Computed values

Q: What does HSE06 on r2SCAN geometries give for an O atom (bonded to 3 In; 3.87 Å from the defect) at interstitial H (charge -1; as H on metal; nearest metals In at 1.8 Å, In at 2.2 Å, In at 2.8 Å, In at 3.0 Å and In at 3.3 Å) in amorphous In-Zn oxide (In:Zn = 5:1) (remark: such values missed their lab check; a learned potential made the glass; the structure isn't a minimum in HSE06; usually not the lowest form at this charge)?
A: The quadrupole coupling C_Q of ¹⁷O is 5.85 MHz.

Task: estimate the LDA result for a 6-layer stack of WSe<sub>2</sub> in AbA BcB AbA BcB CaC AbA stacking (registry given bottom first, anions in caps) (remark: not checked against measurements; the LDA lacks long-range dispersion).
Answer: interlayer binding energy (per interface) 12.44 meV/Å²

Task: estimate the r2SCAN ΔSCF on r2SCAN+rVV10 geometries result for an N atom (bonded to H and 2 C, and to Hf of the surface) of intact adsorbed HNMe2 on hydroxylated monoclinic HfO<sub>2</sub>(001) surface (7.6 bridging OH/nm²) (surface coverage 0.95 nm⁻²) (remark: its lab check passed, but had no case like this).
Answer: core-level N 1s binding energy (from the vacuum level of the adsorbate-free surface, calibrated to one measured line) 404.91 eV

Q: What does r2SCAN give for diffusion of the pair of substitutional Mg and a vacancy on Al sites along the Σ5 (310)[001] symmetric tilt grain boundary in L12 Al3Sc (remark: not checked against measurements)?
A: The migration barrier (along [001]) is 1.39 eV, the migration barrier (along [1-30]) is 2.34 eV, the migration barrier in the easiest direction minus the bulk's is 0.30 eV and the migration barrier in the easiest direction minus the bulk's, plus the segregation energy is -1.09 eV.

Task: estimate the HSE06 result for B on Si's site next to interstitial Si in diamond cubic Si in Fd-3m (net spin 0 μB at charge +1 and 1 μB at charge 0) (remark: one charge is never the lowest (negative U)).
Answer: transition level above valence band (+1/0) 0.98 eV and transition level below conduction band (+1/0) 0.16 eV

Q: What does RPBE//r2SCAN+rVV10 give for the ligand transfer F* + Sn(acac)2 → acac* + SnF(acac), which hands acac to a top Ga atom (originally bonded to 5 F) on amorphous GaF3 (1.39 nm² cell) (remark: not checked against measurements; one site of one small amorphous model)?
A: The adsorption energy before reaction (negative if bound) is -0.55 eV, the reaction energy (from the separated reactants to the separated products) is -0.89 eV, the reaction energy (from the separated reactants to the adsorbed products, before desorption) is -0.52 eV and the desorption energy of the gaseous product is -0.37 eV.

Task: estimate the PBEsol result for the band of the bend of OH bonded to two Zn (one mode per cell) at the reacting site after the step O-H* + WF6 → O-WF5* + HF on amorphous InGaZnO<sub>4</sub> with 6.9 OH/nm² (simulation cell of 1.2 nm²) (remark: such values missed their lab check in r2SCAN+rVV10; one small patch, and a learned potential made the glass; the product may have lower forms).
Answer: harmonic wavenumber 883 cm-1

Task: estimate the LAK on r2SCAN geometries result for an O atom (bonded to 4 In; 3.44 Å from the defect) at interstitial H (charge -1; as H on metal; nearest metals In at 2.0 Å, In at 2.1 Å, In at 2.4 Å, In at 2.8 Å and In at 3.3 Å) in amorphous In<sub>2</sub>O<sub>3</sub> (a-In<sub>2</sub>O<sub>3</sub>) (remark: such values missed their lab check; a learned potential made the glass; usually not the lowest form at this charge).
Answer: quadrupole coupling C_Q of ¹⁷O -2.01 MHz